Within DFT-LDA, a neutral vacant La site (VLa) in CaLa2SbN (P4/mmm) (supercell size: 30 atoms) is found to have an average DOS within approximately ±0.4 eV of the Fermi level of 0.551 states/eV per atom.
A Zr-for-Sc substitution (ZrSc) (14-fold site) in Sc4RuInGa2 (R-3m) (substitution level 1/16) was studied in HSEsol, where its average DOS within approximately ±0.4 eV of the Fermi level equals 0.310 states/eV per atom.